Simulation summary

With PBEsol on HSE06 geometries, we obtain for Mg on Ga's site next to Mn on Ga's site in wurtzite GaN [P63mc] (charge +1, spin 1, about Cs symmetry, nucleus: Ga with 4 N at 1.92 to 2.04 Å, 3.2 Å from the atom with the most spin, mean of 2 alike) (remark: the isotropic part lacks core polarization) an isotropic ⁶⁹Ga hyperfine coupling a of 27.4 MHz and an axial ⁶⁹Ga hyperfine coupling b (A∥ = a + 2b) of 2.50 MHz.